Computed values

At the r2SCAN molecular dynamics level, the recoil ejection of GeCl from the surface of chlorine-terminated Si0.5Ge0.5 (100) in the 2×1 reconstruction with singly capped dimer atoms (kick along the outward normal to the group GeCl as a whole, which has 3 Ge-Si bonds to the surface and whose Ge lies 2.09 Å below the highest atom, 1.22 nm² cell at 0 K, one trajectory after a recoil of 7.903 eV) shows a local moment μ(GeCl) (within atomic spheres, t = 14.89 fs) of 0.00 μB, a local moment μ(GeCl) (within atomic spheres, t = 30.23 fs) of 0.00 μB, a local moment μ(GeCl) (within atomic spheres, t = 47.64 fs) of 0.00 μB, a local moment μ(GeCl) (within atomic spheres, t = 72.06 fs) of 0.00 μB, a local moment μ(GeCl) (within atomic spheres, t = 95.91 fs) of 0.03 μB and a local moment μ(GeCl) (within atomic spheres, t = 127.71 fs) of 0.00 μB.